Calculations on Lu-doped ZnO (P63mc, 2.78% of Zn sites substituted, 1.2×10²¹ cm⁻³) (neutral dopants in a periodic supercell, undoped r2SCAN lattice parameters, without SOC) with LAK on r2SCAN geometries (remark: not checked against measurements) yield a penetration of the Fermi level into the conduction band of 1.165 eV.
Calculations on N substituting for one Ru atom in the first layer of the Ru(101̄1) surface (off-site relaxation of N) with rev-vdW-DF2 yield a height of the nitrogen atom over the uppermost atoms of the pristine surface of 0.24 angstrom, an off-site relaxation distance of nitrogen of 1.95 angstrom, a shortest N–Ru distance of 1.96 angstrom, a Bader charge of the nitrogen atom of -0.90 e and a maximum host-atom displacement of 0.08 angstrom.
With HSE06 hybrid DFT, we obtain for interstitial H in zinc-blende Si₀.₅Ge₀.₅ (space group F4̄3m) (an ordered alloy, charge 0, spin 1/2, about C3v symmetry, nucleus: Ge with 4 Si at 2.38 to 2.41 Å and 1 H at 2.69 Å, 3.86 Å from the atom with the most spin, mean of 3 alike) (remark: this charge is never the stable one; probably depends on the cell's size; sensitive to the k-mesh) a Voronoi atomic spin population ρ of 0.025 electrons, a local s-channel spin population (PAW-sphere projection) of 0.002 electrons, a l = 1 component of the spin population in the atom's PAW sphere of 0.015 electrons and a d-orbital spin population in the atom's PAW sphere of 0.001 electrons.
With HSE06 hybrid DFT, we obtain for the P21/c polymorph of HfO₂ with an overall cation-site Al occupancy of 12.5%, a compensating O-site vacancy fraction of 3.12% and the dopants ordered to fill contiguous cation planes one at a time, perpendicular to the polar polymorph's c axis (Hf₂₈Al₄O₆₂ supercell, zero stress) (remark: not checked against measurements) an orientationally averaged ε∞ of 4.08.
Calculations on As on Ga's site at the As core of the 90° Shockley partial in GaAs (space group F4̄3m) (Burgers vector 1/6⟨112⟩, line along ⟨110⟩, glide plane (111), core structure: glide set, with the double-period reconstruction, one defect per 16.0 Å of line) with r2SCAN meta-GGA (remark: not checked against measurements) yield an ε(+2/+1) − E_VBM in the bulk of 0.22 eV and an ε(+1/0) − E_VBM in the bulk of 0.61 eV.
With HSE06 hybrid DFT, we obtain for oxygen vacancy (V_O) close to the interface between amorphous Al₂O₃ and amorphous InGa₃Zn₂O₈ (1.6 Å from interface 2 in a-InGa₃Zn₂O₈, coordinated by 1 Ga and 2 Zn) (remark: one site in one model; shallow levels aren't counted; includes a wider rearrangement of the stack; a lower structure may be missing) a thermodynamically stable charge state for all Fermi levels in the gap of amorphous InGa₃Zn₂O₈ of 2 e.
With rev-vdW-DF2//r2SCAN+rVV10, we obtain for the reaction O-[C3H9Si]* + AlEt3 → O-AlEt2* + [C3H9Si]Et (AlEt3 = triethylaluminium) at a full inhibitor layer of (dimethylamino)trimethylsilane (bound by SiMe3(NMe2) + H* → SiC3H9* + C2H7N; 2.8 per nm²), less one molecule per cell, on amorphous SiO₂ with 4.1×10¹⁴ OH/cm² (surface cell area 1.45 nm²) (remark: not checked against measurements; one patch of a glass that a learned potential made; the slab has a lower form) a saddle-point energy relative to the isolated reactants of 1.45 eV, an activation energy Ea referenced to the adsorbed state of 2.34 eV, a ΔE_rxn (separated reactants → adsorbed products) of -1.22 eV and an E(separated products) − E(separated reactants) of -0.98 eV.
Calculations on randomly placed interstitial H atoms in Ir (space group Fm-3m) (2.9 per 100 lattice sites) with r2SCAN on PBEsol geometries yield an approximate Ir share of the projected DOS at the Fermi level of 100 % and an approximate H share of the projected DOS at the Fermi level of 0.0 %.
With harmonic transition-state theory on optB88-vdW//rev-vdW-DF2, we obtain for SiHI₃* dissociation into SiI₃* and H* on the Si-terminated C49-TiSi₂(021) surface (a < c < b) (remark: the same calculation in rev-vdW-DF2 missed its lab check on barriers; the surface itself rearranges; an adsorbate has partly split) a log10 of the reverse rate constant in s⁻¹ at 300 °C, per site at unit coverages of 2.5.
With rev-vdW-DF2 with spin-orbit coupling, we obtain for 6L-MoS₂ in the AbA–BcB–CaC–AbA–BcB–CaC stacking configuration (anion positions in capital letters, lowest atomic plane first) (remark: not checked against measurements) a contribution of layer 5 from the bottom to the conduction band minimum of 2 % and a contribution of layer 6 from the bottom to the conduction band minimum of 0.00 %.
Calculations on an O atom (bonded to 1 In, 1 Ga and 2 Zn; 3.21 Å from the defect) at an O vacancy holding two H (charge 0; as two H on metals; the missing O was bonded to 4 In; nearest metals In at 2.1 Å, In at 2.3 Å, In at 2.3 Å, In at 2.5 Å and Zn at 3.5 Å) in underdense amorphous InGaZnO₄ of density 5.53 g/cm³ with r2SCAN meta-GGA (remark: not checked against measurements; a learned potential made the glass; the structure isn't a minimum in HSE06; with the core hole its sign may differ) yield an O 1s binding energy shift without final-state effects, relative to the O average in the defect-free film of -0.15 eV and an O 1s BE shift (initial state only, same atom, defective minus pristine) of 0.13 eV.
Calculations on the reaction O-H* + Hf(NMe2)4 → O-Hf(NMe2)3* + HNMe2 (Hf(NMe2)4 = tetrakis(dimethylamido)hafnium) at a full inhibitor layer of aniline (bound by aniline + OH* → C6H6N* + H2O; 4.2 per nm²) on Cu₂O(100) with bridging OH at an areal density of 5.6/nm², standing in for copper's native oxide (surface cell area 1.43 nm²) with r2SCAN+rVV10 (remark: not checked against measurements; from a constrained structure, not a true saddle) yield a saddle-point energy relative to the isolated reactants of 3.61 eV and an activation energy Ea referenced to the adsorbed state of 4.35 eV.